DFT results

bilayer of a-HfO2 on top of a-Al2O3, interstitial H (charge -1; 3.5 Å into the amorphous HfO2 from the interface; nearest its centre are H at 0.0 Å, Hf at 1.9 Å and Hf at 2.0 Å) in a stack by PBEsol on HSE06 geometries (remark: atoms' shifts narrowly missed their lab check; one small model of the interface; includes a wider rearrangement of the stack) -> defect-induced initial-state O 1s CLS of a single atom at 2.6 Å from the centre of the defect 0.04 eV, defect-induced initial-state O 1s CLS of a single atom at 2.8 Å from the centre of the defect -0.09 eV, defect-induced initial-state Hf 4f CLS of a single atom at 3.2 Å from the centre of the defect -0.09 eV, defect-induced initial-state O 1s CLS of a single atom at 3.2 Å from the centre of the defect -0.04 eV, defect-induced initial-state Hf 4f CLS of a single atom at 3.3 Å from the centre of the defect -0.11 eV, defect-induced initial-state O 1s CLS of a single atom at 3.3 Å from the centre of the defect -0.08 eV
hydroxylated α-Al2O3(0001) (15.3 bridging OH/nm²), C atom (bonded to 3 H and C; one of 6 alike) of intact adsorbed In(acac)3, adsorption density 0.73 nm⁻² by PBEsol ΔSCF on r2SCAN+rVV10 geometries (remark: not checked against measurements) -> core-level C 1s binding-energy shift (relative to C bonded to 3 H and C in gaseous In(acac)3) -0.92 eV
amorphous phase of In-Ga-Zn-O with 5:1:3 cation stoichiometry, O vacancy with one H 2.4 Å away (charge 0; as H on metal; the missing O was bonded to 2 In, 1 Ga and 1 Zn; the metals nearest to the vacant site are In at 2.0 Å, In at 2.0 Å, In at 2.6 Å, In at 3.3 Å and Ga at 3.5 Å) by r2SCAN (remark: not checked against measurements; a learned potential made the glass; the structure isn't a minimum in HSE06; it may ionize in a larger cell; this form is never the stable one in HSE06) -> second-moment width √M2 of the full In, Ga and H ESR hyperfine envelope 306.0 mT, overall ESR hyperfine broadening from In, Ga and H nuclei (standard deviation σ, single dominant nucleus excluded) 99.6 mT, effective fraction of the ~170-atom cell over which the spin is delocalised (participation ratio) 0.077
reconstructed bare monoclinic HfO2(001) with O then replaced by 2 F at 0.9 per nm², recoil ejection of HfF from the surface, HfF with its shared ligands kicked outward normal to the surface, its Hf bonded to 6 surface O atoms and its F atoms making 1 bonds to surface Hf, Hf 1.42 Å under the uppermost atom, 1.06 nm², 0 K by r2SCAN+rVV10 on r2SCAN geometries (remark: not checked against measurements) -> ΔE for removal of neutral HfF to infinity (all atoms frozen) 23.51 eV
ferroelectric Pca2_1 Hf0.5Zr0.5O2(001) film sandwiched between O-terminated RuO2(100) electrodes under short-circuit conditions, 8 cation planes thick, ordered alloy, rutile RuO2 strained to fit the film, abrupt single-domain model, polarization counted from cubic fluorite, with 1/2 H added for each outermost cation at its top interface by PBEsol on r2SCAN+rVV10 geometries (remark: not checked against measurements; an electrode reconstructed; an energy is sensitive to spin) -> up-polarity energy with respect to down polarity 0.33 J/m^2
Zr(cyclo[CCHCHCHCH])CpCl2 adsorbed on Al-terminated D023-ZrAl3(110) by rev-vdW-DF2 -> q_Bader(ads) -1.67 e, adsorbate-induced work function change, one adsorbate per 2.45 nm² -0.15 eV, highest-frequency harmonic mode of the adsorbate 3179 cm-1
alpha-quartz SiO2 (P3221), C on Si's site next to C on Si's site, in its lowest form at each charge by HSE06 (remark: the supercell may bias an open shell's anisotropy; not checked against measurements) -> hydrostatic strain-induced shift in formation energy for charge state q = +1 at ΔV/V = -1.5%, with EF at the valence band maximum -74 meV, hydrostatic strain-induced shift in formation energy for charge state q = +1 at ΔV/V = +1.5%, with EF at the valence band maximum 80 meV, strain-induced shift in formation energy under -2% in-plane biaxial strain on (001), q = +1, EF = E_VBM -263 meV, strain-induced shift in formation energy under +2% in-plane biaxial strain on (001), q = +1, EF = E_VBM 271 meV, formation energy at -1% strain under [100] uniaxial stress relative to the unstrained crystal, charge state +1, energetically most favourable orientation, Fermi level at the valence band maximum -92 meV, formation energy at +1% strain under [100] uniaxial stress relative to the unstrained crystal, charge state +1, energetically most favourable orientation, Fermi level at the valence band maximum 21 meV
substrate-free Hf0.5Zr0.5O2 film with a thickness of 4 cation layers, cut parallel to the (010) plane of the polar Pca21 crystal, 2 H2O adsorbed for every 27 Å² of each face, alternately stacked Hf and Zr planes, polar direction parallel to c by r2SCAN+rVV10 (remark: not checked against measurements; the bare film is only metastable; sensitive to the arrangement of H) -> ionisation potential shift relative to the clean slab (measured from the bulk valence band maximum, averaged over the two faces) -0.49 eV
amorphous phase of In-Ga-Zn-O with 4:1:1 cation stoichiometry, O atom (neighbours In at 2.07 Å (which has 6 O), In at 2.16 Å (6 O), In at 2.23 Å (6 O), In at 2.41 Å (6 O)), defect-free, melt-quenched sample 7 by HSE06 ΔSCF on r2SCAN geometries (remark: not checked against measurements; a learned potential made the glass) -> O 1s core-level shift (CLS) from the mean O binding energy in the pristine film -0.85 eV
the reaction SiHBr3* → SiBr3* + H* on Mo/Si-terminated tetragonal MoSi2(110) by rev-vdW-DF2 (remark: not checked against measurements) -> ΔrE for separately adsorbed species -0.02 eV
amorphous InGaZnO4 with 6.9 OH per nm², band of the O-H stretch of OH bonded to Al and Zn (one mode per cell) at the reacting site after the step O-AlCl2* + H2O → O-AlCl(OH)* + HCl (earlier: AlCl3 monomer binds at O-H and loses Cl as HCl), 1.2 nm² cell by PBEsol (remark: one small patch, and a learned potential made the glass; the product may have lower forms) -> avg. bond length (stretching bonds) 0.971 Å
3R-MoS2 (R3m), interstitial Ar by HSE06 (remark: a lower state may be missing; this method missed its lab check) -> single stable charge state of the dopant 0.00 e